Calculated properties

[WC] Mo6Nb2W (space group C2/m): average DOS within approximately ±0.2 eV of the Fermi level = 0.530 states/eV per atom
[MS-PBEl] D022 TaAl3 (space group I4/mmm), Li substituting for Ta, 1 in 9: average DOS within approximately ±0.4 eV of the Fermi level = 0.212 states/eV per atom
[vdW-DF-C09] (010) BaCoO5Ta surface (space group C2/c), d_slab = 9.5 Å: largest local spin magnetic moment μ_spin = 2.970 μB
[DFT-r2SCAN] Rh5Cu (space group P4/mmm), (101) surface, 10.4 Å film: surface energy = 2.4 J/m^2